Calculated properties

According to r2SCAN, Ta<sub>7</sub>PtB<sub>8</sub> (Pmmn) has a shear elastic modulus of 204 GPa and an elastic modulus (E) of 500 GPa.
According to r2SCAN, a (01-12)-oriented surface of CdPd<sub>7</sub>BrF<sub>15</sub> (R3) (remark: may be polar) has an E<sub>surf</sub> of 0.58 J/m2.
According to r²SCAN+rVV10, a (121)-oriented surface of Cs<sub>2</sub>BiInS<sub>4</sub> (P2/c) has an ionisation energy of 4.31 eV.
At the r2SCAN level, HgBe<sub>7</sub>Te<sub>8</sub> (C2) shows a shear elastic modulus of 37 GPa and an elastic modulus (E) of 90 GPa.